Calculated properties

Pt2Ga3 (space group P-3m1), (0001) surface, ending in Ga over Pt; DFT (r2SCAN); vertical relaxation of surface gallium (negative towards the centre of the slab) -0.06 Å
silver thioarsenate (space group Pmn2_1), silver vacancy (V(Ag)), 4b site (0.23, 0.31, 0.46); r2SCAN with HSE06 band edges; ε(1−/0) − E_v 0.12 eV; E_c − ε(1−/0) 1.44 eV